Computed values

r2SCAN gives Th2Au3Ga [Pmm2, #25] an electron occupation of the 6d subshell per thorium atom of 2.9, an occupied Th 6d band center relative to the Fermi level of -2.80 eV, an electron occupation of the 5f subshell per thorium atom of 0.5, an occupied Th 5f band center relative to the Fermi level of -2.03 eV, an electron occupation of the 5d subshell per gold atom of 9.5 and an occupied Au 5d band center relative to the Fermi level of -5.19 eV.

r2SCAN+rVV10 gives C15H7N3S2 [P2_1/m, #11] an electron occupation of the 3p subshell per sulfur atom of 3.6 and a normalized first moment of the occupied S 3p projected density of states about the VBM of -4.41 eV.

r2SCAN predicts that Sr6Au2In [Immm, #71] has an electron occupation of the 5d subshell per gold atom of 9.9, an occupied Au 5d band center relative to the Fermi level of -4.69 eV, an electron occupation of the 5s subshell per indium atom of 1.7, an occupied In 5s band center relative to the Fermi level of -4.90 eV, an electron occupation of the 5p subshell per indium atom of 3.6 and an occupied In 5p band center relative to the Fermi level of -0.84 eV.

r2SCAN gives La2Fe14C [P42/mnm] an electron occupation of the 2p subshell per carbon atom of 3.6 and an occupied C 2p band center relative to the Fermi level of -4.58 eV.

r2SCAN predicts that WRuRhPt [Pmmm, #47] has an electron occupation of the 5d subshell per tungsten atom of 4.7, an occupied W 5d band center relative to the Fermi level of -3.88 eV, an electron occupation of the 4d subshell per ruthenium atom of 7.3, an occupied Ru 4d band center relative to the Fermi level of -3.16 eV, an electron occupation of the 4d subshell per rhodium atom of 8.2 and an occupied Rh 4d band center relative to the Fermi level of -3.54 eV.

r2SCAN predicts that KWO2F3 [Imma, #74] has an electron occupation of the 2p subshell per fluorine atom of 5.6 and a normalized first moment of the occupied F 2p projected density of states about the VBM of -3.64 eV.

r2SCAN predicts that monoclinic cesium hydrogen sulfate has an electron occupation of the 5p subshell per cesium atom of 6.0, a normalized first moment of the occupied Cs 5p projected density of states about the VBM of -5.48 eV, an electron occupation of the 1s subshell per hydrogen atom of 0.4, a normalized first moment of the occupied H 1s projected density of states about the VBM of -8.17 eV, an electron occupation of the 3p subshell per sulfur atom of 1.3 and a normalized first moment of the occupied S 3p projected density of states about the VBM of -5.87 eV.

r2SCAN predicts that ZrMnAs [Pnma, #62] has an electron occupation of the 4d subshell per zirconium atom of 3.3, an occupied Zr 4d band center relative to the Fermi level of -2.60 eV, an electron occupation of the 3d subshell per manganese atom of 5.7, an occupied Mn 3d band center relative to the Fermi level of -2.56 eV, an electron occupation of the 4s subshell per arsenic atom of 1.5 and an occupied As 4s band center relative to the Fermi level of -12.46 eV.

r2SCAN predicts that Ni4Sb3Se5 [R3, #146] has an electron occupation of the 3d subshell per nickel atom of 8.8, an occupied Ni 3d band center relative to the Fermi level of -2.37 eV, an electron occupation of the 5s subshell per antimony atom of 1.8, an occupied Sb 5s band center relative to the Fermi level of -9.50 eV, an electron occupation of the 5p subshell per antimony atom of 3.0 and an occupied Sb 5p band center relative to the Fermi level of -3.87 eV.

r2SCAN+rVV10 predicts that C13H16N4O7 [P-1, #2] has an electron occupation of the 2p subshell per nitrogen atom of 3.8 and a normalized first moment of the occupied N 2p projected density of states about the VBM of -4.65 eV.

r2SCAN+rVV10 gives AuSn3Se4 [I4/mmm, #139] an electron occupation of the 5d subshell per gold atom of 9.7, an occupied Au 5d band center relative to the Fermi level of -3.62 eV, an electron occupation of the 5s subshell per tin atom of 1.8, an occupied Sn 5s band center relative to the Fermi level of -6.29 eV, an electron occupation of the 5p subshell per tin atom of 1.8 and an electron occupation of the 4p subshell per selenium atom of 4.5.

r2SCAN predicts that Ca6ZrO8 [Fm-3m, #225] has an electron occupation of the 4d subshell per zirconium atom of 1.9, a normalized first moment of the occupied Zr 4d projected density of states about the VBM of -2.19 eV, an electron occupation of the 2p subshell per oxygen atom of 5.3 and a normalized first moment of the occupied O 2p projected density of states about the VBM of -1.15 eV.

r2SCAN gives RhPt3Cu2 [P4/mmm, #123] an electron occupation of the 4d subshell per rhodium atom of 8.2, an occupied Rh 4d band center relative to the Fermi level of -2.84 eV, an electron occupation of the 5d subshell per platinum atom of 9.0, an occupied Pt 5d band center relative to the Fermi level of -3.29 eV, an electron occupation of the 3d subshell per copper atom of 9.7 and an occupied Cu 3d band center relative to the Fermi level of -2.41 eV.

r2SCAN predicts that Y2CuZn16 [R3m] has an electron occupation of the 4d subshell per yttrium atom of 3.0, an occupied Y 4d band center relative to the Fermi level of -2.07 eV, an electron occupation of the 3d subshell per copper atom of 9.8, an occupied Cu 3d band center relative to the Fermi level of -3.09 eV, an electron occupation of the 3d subshell per zinc atom of 10 and an occupied Zn 3d band center relative to the Fermi level of -7.74 eV.

r2SCAN gives RhRuS4 [P2_1/c, #14] an electron occupation of the 4d subshell per rhodium atom of 8.0, an occupied Rh 4d band center relative to the Fermi level of -3.78 eV, an electron occupation of the 4d subshell per ruthenium atom of 7.1, an occupied Ru 4d band center relative to the Fermi level of -3.51 eV, an electron occupation of the 3p subshell per sulfur atom of 4.2 and an occupied S 3p band center relative to the Fermi level of -5.94 eV.

r2SCAN gives LaRh2GaSi [P4/nmm, #129] an electron occupation of the 5d subshell per lanthanum atom of 2.1, an occupied La 5d band center relative to the Fermi level of -2.90 eV, an electron occupation of the 4f subshell per lanthanum atom of 0.2, an occupied La 4f band center relative to the Fermi level of -2.04 eV, an electron occupation of the 4d subshell per rhodium atom of 8.4 and an occupied Rh 4d band center relative to the Fermi level of -2.96 eV.

r2SCAN gives Sc4BiSb2Se [P2/m, #10] an electron occupation of the 5s subshell per antimony atom of 1.6, an occupied Sb 5s band center relative to the Fermi level of -9.89 eV, an electron occupation of the 5p subshell per antimony atom of 4.0, an occupied Sb 5p band center relative to the Fermi level of -3.00 eV, an electron occupation of the 4p subshell per selenium atom of 4.8 and an occupied Se 4p band center relative to the Fermi level of -4.69 eV.

r2SCAN gives Ba6CmO8 [Fm-3m, #225] an electron occupation of the 5p subshell per barium atom of 5.9, a normalized first moment of the occupied Ba 5p projected density of states about the VBM of -11.76 eV, an occupation number n_6d per Cm atom of 1.5, an ε_6d − E_VBM (Cm, occupied states) of -2.60 eV, an occupation number n_5f per Cm atom of 6.9 and an ε_5f − E_VBM (Cm, occupied states) of -1.85 eV.

r2SCAN gives SrPdAu11 [C2/m, #12] an electron occupation of the 4d subshell per palladium atom of 9.5, an occupied Pd 4d band center relative to the Fermi level of -2.50 eV, an electron occupation of the 5d subshell per gold atom of 9.8 and an occupied Au 5d band center relative to the Fermi level of -4.16 eV.

r2SCAN predicts that CoNiSi4 [P4/mmm] has an electron occupation of the 3d subshell per cobalt atom of 8.1, an occupied Co 3d band center relative to the Fermi level of -2.62 eV, an electron occupation of the 3d subshell per nickel atom of 8.9, an occupied Ni 3d band center relative to the Fermi level of -3.51 eV, an electron occupation of the 3p subshell per silicon atom of 2.8 and an occupied Si 3p band center relative to the Fermi level of -4.92 eV.

r2SCAN gives La4Sb3O4 [Amm2, #38] an electron occupation of the 5p subshell per antimony atom of 3.6, an occupied Sb 5p band center relative to the Fermi level of -2.09 eV, an electron occupation of the 2p subshell per oxygen atom of 4.7 and an occupied O 2p band center relative to the Fermi level of -4.03 eV.

r2SCAN predicts that CdFePa2O8 [I-4, #82] has an electron occupation of the 4d subshell per cadmium atom of 9.9, a normalized first moment of the occupied Cd 4d projected density of states about the VBM of -6.47 eV, an electron occupation of the 3d subshell per iron atom of 5.7, a normalized first moment of the occupied Fe 3d projected density of states about the VBM of -3.86 eV, an electron occupation of the 6d subshell per protactinium atom of 1.5 and a normalized first moment of the occupied Pa 6d projected density of states about the VBM of -3.47 eV.

r2SCAN+rVV10 gives thallium triiodide [Pnma, #62] an electron occupation of the 6s subshell per thallium atom of 2.0, a normalized first moment of the occupied Tl 6s projected density of states about the VBM of -4.12 eV, an electron occupation of the 6p subshell per thallium atom of 0.9, an electron occupation of the 5p subshell per iodine atom of 5.1 and a normalized first moment of the occupied I 5p projected density of states about the VBM of -1.68 eV.

r2SCAN gives La2Cu3 [Cmce, #64] an electron occupation of the 5d subshell per lanthanum atom of 2.5, an occupied La 5d band center relative to the Fermi level of -1.88 eV, an electron occupation of the 4f subshell per lanthanum atom of 0.2, an occupied La 4f band center relative to the Fermi level of -1.71 eV, an electron occupation of the 3d subshell per copper atom of 9.7 and an occupied Cu 3d band center relative to the Fermi level of -3.16 eV.